With rVV10, we obtain for MgRhNiIn (space group F-43m) a frequency of the lowest Γ-point optical mode (negative values denote imaginary frequencies) of 137.8 cm-1. With r²SCAN+SOC, we obtain for RbCa4P2As (space group P4/mmm) a hole effective mass (harmonic mean over directions) of 0.598 m₀. With r²SCAN, we obtain for cubic double perovskite Ba2ScTaO6 a frequency of the lowest Γ-point optical mode (negative values denote imaginary frequencies) of 112.6 cm-1, an average electronic part of the relative permittivity of 4.552, a zero-frequency electronic refractive index (directional average) of 2.134 and an optical anisotropy Δn (n_e − n_o) of 0.000. Calculations on monoclinic CaMo2O5 (space group P2_1/m) with HSE03 (remark: doubtful: the cell isn't fully relaxed) yield a volume per atom of 13.0 Å³/atom. With DD-r²SCANH, we obtain for delafossite LaCuO2 (space group R-3m) (-2.4% equibiaxial strain in (0001)) a calculated energy band gap of 4.69 eV. With PET-OMAD-S (machine-learned potential), we obtain for orthorhombic Sc3IrGa2AlGe2 (space group Amm2) (remark: without LO-TO splitting) a top zone-centre optical mode of 340 cm-1. Calculations on tetragonal Sr3La2O6 (space group I4/mmm) with r²SCAN yield a ΔH_f of -2.99 eV atom⁻¹. Calculations on Au2AgAl (space group Cmmm) with PET-OMAD-S (machine-learned potential) yield a volume per atom of 16.4 Å³/atom.